Simulation summary

Within r2SCAN+rVV10, CoPt2Ni3 (10-10) [P-3m1, #164] (4.6 Å thick layer) is found to have a net magnetization of 0.93 μB per atom.
Oxygen-site fluorine (site 4 of 7) in Na2ZrGe2O7 [P-1, #2] (substituted fraction x = 1/14) was studied in HSE06 (remark: doubtful: differences from other cells or methods may come from unequal k-meshes, smearings or other settings), where its highest spin moment of any atom equals 0.145 μB.
Indium-site germanium (site 3 of 4) in In7P6As [Imm2, #44] (substituted fraction x = 1/14) was studied in r2SCAN+D3(BJ)-ATM+SOC (remark: doubtful), where its substitutional energy equals 1.49 eV.
Within HSE06, a (001) thin film of TiPtAu (ca. 8 Å thick, in the ordered crystal's own setting, outermost Au sites occupied by Ag) is found to have a calculated energy band gap of 0.00 eV.
A neutral tellurium monovacancy (site 2 of 5) in ordered Cd0.2Zn0.8Te [Cm, #8] (30 atoms per supercell, pure elements as reference) was studied in r2SCAN+D4 (remark: doubtful: it includes the strain energy of another functional's geometry), where its energy of formation equals 2.75 eV.
Within PBEsol, selenium-site antimony in lithium indium diselenide [I4_1/amd, #141] (substituted fraction x = 1/16) is found to have a substitutional energy of 2.02 eV.
Within r²SCAN, the (110) surface of Ti2NbZn3 [P4/mmm] (7.9 Å film) is found to have a mean nearest-neighbour (NN) spacing of 2.721 Å, a separation of the film's two opposite outermost atomic planes of 5.946 Å and a minimum nearest-neighbour distance of 2.710 Å.
Au3Cu8 [C2/m, #12] was studied in HSE06, where its DOS near EF (about ±0.4 eV) equals 0.233 states/eV per atom.
A freestanding sheet of Hf2SiAsTe2 [P-4m2, #115] (1-layer-thick film) was studied in r²SCAN, where its calculated energy band gap equals 0.00 eV.
YMoO3 [Pnma, #62] was studied in PBEsol+DMFT (remark: not the ground state), where its maximum long-time d-shell magnetic moment in the paramagnetic phase equals 2.644 μB and its largest instantaneous d-shell magnetic moment equals 2.843 μB.
Within rVV10, a freestanding sheet of V2MoS6 [C2/m, #12] (number of layers: 2) is found to have an energy of cleavage of 0.50 J/m^2.
ScHfRh6 [P4/mmm] was studied in r²SCAN, where its DOS near EF (about ±0.4 eV) equals 0.879 states/eV per atom.
Within PBEsol, a (101) thin film of manganese(II) nitride (thickness ≈ 11 Å, Co substituted for the outermost Mn) (remark: doubtful) is found to have a mean nearest-neighbour (NN) spacing of 1.866 Å, a thickness excluding van der Waals radii of 9.158 Å and a nearest-neighbour distance from a substitution site to the rest of the slab of 1.781 Å.
Fe2Al (0001) [P-3m1, #164] (10.2 Å thick layer) was studied in MACE-MPA-0 (machine-learned potential), where its surface energy equals 2.58 J/m^2.
Within HISS, neutral antisite manganese on the titanium sublattice in TiMoMn4 [F-43m, #216] (24-atom supercell) is found to have a DOS near EF (about ±0.4 eV) of 0.411 states/eV per atom, a spin polarisation of the electronic states near the Fermi level of 12.44 %, a net spin magnetization integrated over the cell of 45.34 μB and a highest spin moment of any atom of 3.901 μB.
VHg2Ga [P4/mmm, #123] was studied in HSE06, where its DOS near EF (about ±0.4 eV) equals 0.276 states/eV per atom, its G_VRH equals 42.54 GPa, its E_Hill equals 113.2 GPa, its elastic stiffness coefficient c11 equals 177.4 GPa, its elastic stiffness coefficient c12 equals 85.95 GPa and its elastic stiffness coefficient c13 equals 78.92 GPa.
Iron-site rhenium in Be4FeSi [F-43m, #216] (with 25% rhenium) was studied in PBEsol+DMFT, where its maximum long-time d-shell magnetic moment in the paramagnetic phase equals 0.136 μB and its largest instantaneous d-shell magnetic moment equals 1.581 μB.
Within r²SCAN, a (100) thin film of CaIrSn (ca. 11 Å thick, in the ordered crystal's own setting, outermost Ca sites occupied by La) is found to have a DOS near EF (about ±0.2 eV) of 0.498 states/eV per atom.
Within PBEsol+U, bismuth-site lutetium in R-phase bismuth ferrite (substituted fraction x = 1/8) is found to have a calculated widest gap in the density of states around EF of 2.089 eV and a calculated gap between the highest occupied and lowest unoccupied levels of 2.089 eV.
K3RbCdP2 [R3m, #160] was studied in PBEsol (remark: doubtful), where its direction-averaged optical dielectric constant equals 4.971 and its n_avg (long-wavelength limit, mean over directions) equals 2.230.
Within PBEsol, Hf3Zr3CN3 [P1, #1] is found to have a DOS near EF (about ±0.4 eV) of 0.542 states/eV per atom.
Sulfur-site chlorine in LaYPS [R3m, #160] (substituted fraction x = 1/7) was studied in HSE06, where its DOS near EF (about ±0.4 eV) equals 0.304 states/eV per atom.
Within PBEsol, CaPtGeSi2 [I4mm] (remark: without LO-TO splitting) is found to have an ω_max(Γ) of 350 1/cm.
Within HSE06, Mg2FeGa3 [Cmcm, #63] is found to have a calculated energy band gap of 0.00 eV.